Computed values

Crystal & Space group & Case & Functional & Result \\
\hline
BaFInTe₂ & P4/mmm, #123 & - & PBEsol & elastic constant C33 91.48 GPa; elastic constant C44 17.61 GPa; Poisson's ratio (Hill average) 0.329; longitudinal speed of sound in a polycrystal 3.440 km/s; transverse speed of sound in a polycrystal 1.736 km/s; elastic Debye temperature 187.9 K \\
Al₃Fe₅ & Cmmm, #65 & -0.75% strain applied along the [001] axis & PBEsol & lattice constant a 5.641 Å; lattice constant b 7.971 Å; lattice constant c 3.946 Å; density 6.741 g/cm³; mean distance to the nearest neighbour 2.413 Å; shortest distance from Fe to its first shell of neighbours 2.390 Å \\